Crystal  Symmetry  System  Method  Remark  Formation energy [eV/atom]
C₂₆H₁₆Te₂  P2/c, #13  -  r2SCAN+D3(BJ)  -  0.0
Zn2SnSiO6  R3  -  LDA  doubtful: it includes the strain energy of another functional's geometry  -2.1
LuSc₅SiSe₃S₂  Cm, #8  -  PBEsol  -  -1.7
Lu₄CGa₂  I4/mmm, #139  -  AM05  doubtful: it includes the strain energy of another functional's geometry  -0.4
ScBi₃Ru₂O₉  C2/m, #12  -  PBEsol  -  -1.3
Ru₂P₂SeS  P1̄, #2  P-1 order with 64% unlike pairs  r2SCAN  -  -0.6
MgTiCl₆  P3̄, #147  -  LDA  doubtful: it includes the strain energy of another functional's geometry  -1.8
SrTl2P2  P63/mmc  -  TM  -  -0.3
MgNbCo₂  Fm3̄m, #225  -  LDA  doubtful  -0.1
Ag₂TlFeS₄  I4̄, #82  -  r2SCAN  -  -0.3
MgIrAgIn  P4̄2m, #111  -  r2SCAN  -  -0.2
Co2NiCu  P4mm  -  LDA  -  0.1
TaRuCu₄  F4̄3m, #216  -  SCAN+rVV10  -  0.0
TiIr₂Al  Fm3̄m, #225  -  LDA  -  -0.9
HfZr2S2Se4  P3m1  -  r2SCAN+D3(BJ)  -  -1.7
diphosphorus pentaselenide  C2/m, #12  -  RPA@r2SCAN  doubtful: it includes the strain energy of another functional's geometry  0.0
SrTa₂Sb₂O₁₁  Cm, #8  -  HSE06  -  -2.2
GdSH  P6̄m2, #187  -  HSE06  doubtful: it includes the strain energy of another functional's geometry  -1.7
Cs₂TlRhCl₆  Fm3̄m, #225  -  vdW-DF2  -  -1.8
InGa₂AlSb₄  P4̄2m, #111  -  PBEsol  -  -0.1
AgZr₃C₂  P6₃/mmc, #194  -  PET-OMat-S (machine-learned potential)  -  -0.7
Hf₄MoGe₃  I4/mcm, #140  -  r2SCAN  -  -0.6
Sr₂Mo₃O₈  C2/m, #12  -  TPSS  -  -2.3
CrRh₄  I4/m, #87  -  revTPSS  doubtful: it includes the strain energy of another functional's geometry  -0.1